When Ca3Sc2ZrAs6 (C2/m) is calculated with r2SCAN, the average imaginary part of the interband relative permittivity (800–2500 nm) is 14.